[AM05] beta-CoAl (remark: doubtful): density of states within about 0.4 eV of the Fermi energy = 0.489 states/eV per atom
[GGA-PBEsol] monoclinic PtNi5B6 (Cm): density of states within about 0.4 eV of the Fermi energy = 0.312 states/eV per atom, G_VRH = 78.40 GPa, E_VRH = 209.2 GPa, maximum zone-centre phonon frequency ω_max of the modelled cell = 785.9 cm⁻¹, mixing energy relative to PtB and NiB in the R-3m structure = -5.900 meV atom⁻¹, Poisson's ratio ν_H in the Hill approximation = 0.334
[SCAN] PdBi2 (Pa-3): density of states within about 0.4 eV of the Fermi energy = 0.451 states/eV per atom
[SOGGA] monoclinic Bi3Y3La3Te2Se (Cm): density of states within about 0.4 eV of the Fermi energy = 0.456 states/eV per atom, mixing energy relative to LaYBiTe and LaYBiSe in the R3m structure = 6.334 meV atom⁻¹